Simulation summary

Calculations on the reaction Ta(CF3)Cl4(g) + e⁻ → TaCl4(g) + CF3⁺(g) + 2e⁻ with r²SCAN-D4//ωB97X-D3(BJ) (remark: not checked against measurements) yield a minimum energy thermochemically required for the reaction at 0 K of 11.23 eV.

Calculations on N2O adsorbed on TiN(111), with a full layer of O in the places of the next N, and H on one O in three (coverage 1.08 per nm², reacted: split into N2 (unbound) and O (on Ti), 1 N-O bond opened) with vdW-DF2 (remark: not checked against measurements; an idealized termination; other products may be lower) yield an energy of reactive adsorption from the gas phase, negative for exothermic adsorption of -4.38 eV.

Calculations on SiHCl2(a) → SiHCl(a) + Cl(a) on the Rh(111) facet with harmonic transition-state theory on r²SCAN+rVV10//rev-vdW-DF2 (remark: the same calculation in rev-vdW-DF2 missed its lab check on barriers; the slab's lower magnetic state isn't used) yield a log10 of the forward rate constant in s⁻¹ at 200 °C of 12.2, a log10 of the forward rate constant in s⁻¹ at 300 °C of 12.2, a log10 of the forward rate constant in s⁻¹ at 400 °C of 12.3 and a log10 of the reverse rate coefficient in s⁻¹ per surface site at 300 °C, for unit coverages of the reacting species of 5.8.

With transition-state theory on r²SCAN+rVV10, we obtain for one HF molecule in fluorinated silica glass (SiOF) at 7 at.% F (simulated as Si36F8O68) (at one cell's bottleneck, in a ring of 7 Si and 7 O atoms, centred 2.06 Å from the nearest atom of the undisturbed glass, closest contact H to O 1.77 Å) (remark: not checked against measurements; the glass is a bond-switching model; uncertain by an order of magnitude or more; a real film may be far more permeable) a common logarithm of that cell's permeation coefficient in mol/(m s Pa) for a dilute gas at 200 °C of -15.0, a common logarithm of that cell's permeation coefficient in mol/(m s Pa) for a dilute gas at 400 °C of -14.9 and a common logarithm of that cell's permeation coefficient in mol/(m s Pa) for a dilute gas at 900 °C of -14.7.

Calculations on gaseous BMe(OMe) (name: methoxo(methyl)boron) with ωB97M-V//ωB97X-D3(BJ) yield a B 2p weight in the excess-electron MO of the relaxed anion of 40 %, a B 2s weight in the excess-electron MO of the relaxed anion of 26 %, a H 1s weight in the excess-electron MO of the relaxed anion of 7 %, an O 2p weight in the excess-electron MO of the relaxed anion of 4 %, an excess-electron orbital weight outside the occupied free-atom shells (relaxed anion) of 16 % and an RMS orbital radius of the additional electron in the relaxed negative ion of 2.1 Å.

With r²SCAN+rVV10, we obtain for an isolated slab with 6 metal-atom layers built from bulk ferroelectric Pca21 HfO2 in the (001) orientation (polar axis c, with 2 × (O added as a peroxide) on each face per 26 Å² cell, faces named by its polarization as cut) (remark: not checked against measurements; the film left that phase as it relaxed, and what it became depends on the search) a surface excess energy per unit area relative to the parent crystal and gaseous O2 at 0 K, averaged over both sides of 2.210 J/m2, a total energy referenced to the bulk monoclinic (P21/c) crystal and isolated O2 molecules at T = 0 K of 647.2 meV per cation and a vacuum level step across the film (positive-polarization side minus negative-polarization side) of 0.00 eV.

Calculations on a surface Zr atom (bonded to 6 O, and to Cl of the adsorbate; 1.3 Å below the adsorbate-free surface's top heavy atom; one of 4 alike) beside reacted Si2Cl6 (split into Cl4Si2 (on O and Zr) and 2 × Cl (on Zr)) on clean monoclinic ZrO2(-111) surface (coverage 0.75 per nm²) with r²SCAN ΔSCF on r²SCAN+rVV10 geometries (remark: its lab check passed, but had no case like this; other products may be lower; less sure for a transition metal in a compound) yield a ΔEB(Zr 3d5/2) relative to the substrate line of -0.01 eV, an initial-state contribution to the substrate-referenced zirconium 3d5/2 binding-energy shift of -0.01 eV and a final-state term of ΔEB(Zr 3d5/2) relative to the substrate peak of 0.00 eV.

Calculations on gaseous IrI(CO) (name: carbonyliodoiridium) with ωB97M-V without VV10//ωB97X-D3(BJ) (remark: not checked against measurements; a ground state's spin is unsure) yield an isotropic static electronic polarizability of 13.9 Å3.

With transition-state theory on PBE0-D3(BJ) with Lindemann falloff, we obtain for the gas-phase reaction Si(CH3)3(OCH(CH2N(CH3)2)(CH3)) → CH3N(CH3)CH2CHCH2 + Si(CH3)3(OH) (remark: the same calculation in ωB97M-V missed its lab check on main-group rates) a common logarithm of the gas-phase rate coefficient in s⁻¹ at 300 °C, N2 pressure 100 Pa of -9.7.

With harmonic transition-state theory on rev-vdW-DF2, we obtain for the reaction Mo((CH3)3CN)2(N(CH3)2)2* → Mo((CH3)3CN)2(N(CH3)2)* + N(CH3)2* on Mo(110) precovered with 1.7 N(CH3)2 per nm² (1.75 nm² cell) (remark: this method missed its lab check on clean surfaces' barriers; may be too fast, as any rise to the separated fragments isn't counted) a log10 of the forward rate constant in s⁻¹ at 200 °C of 11.2, a log10 of the forward rate constant in s⁻¹ at 300 °C of 11.5, a log10 of the forward rate constant in s⁻¹ at 400 °C of 11.8 and a log10 of the probability of reaction per impinging gas molecule at 300 °C, provided the layer does not block it of 0.0.

With r²SCAN, we obtain for an O atom (bonded to 1 Ga and 3 Zn at 1.86 to 2.10 Å) in amorphous In-Ga-Zn-O (In:Ga:Zn = 1:1:4) (defect-free, quenched sample 2) (remark: such values missed their lab check; a learned potential made the glass; the sign means little, as η is near 1) a ¹⁷O quadrupole coupling constant (C_Q) of -2.76 MHz and an electric field gradient asymmetry parameter of 0.96.

With ωB97M-V//ωB97X-D3(BJ), we obtain for gas-phase negative ion formation via e⁻ + CHFCl2 → CHCl2 + F⁻ (remark: not checked against measurements) a minimum energy thermochemically required for the reaction at 0 K of 1.31 eV.